copper magnesium tin selenide (Cu2MgSnSe4) (No. 121) by r2SCAN => shear modulus 22 GPa, Young's modulus 59 GPa
PbCl2-type barium bromide chloride (No. 62) by r²SCAN+rVV10 => shear modulus 7 GPa, Young's modulus 20 GPa
ScAl(BO3)2 (No. 148) by r2SCAN => shear modulus 112 GPa, Young's modulus 284 GPa
Au2TiIn (Fm-3m) by r2SCAN => shear modulus 28 GPa, Young's modulus 79 GPa
BiIrO4 (No. 15) by r2SCAN => shear modulus 67 GPa, Young's modulus 166 GPa
VFe6Ge (No. 160) by r2SCAN => shear modulus 68 GPa, Young's modulus 179 GPa
perovskite GdTiO3 by r2SCAN => shear modulus 81 GPa, Young's modulus 213 GPa
Cd4SiSe6 (Cc) by r²SCAN+rVV10 => shear modulus 18 GPa, Young's modulus 47 GPa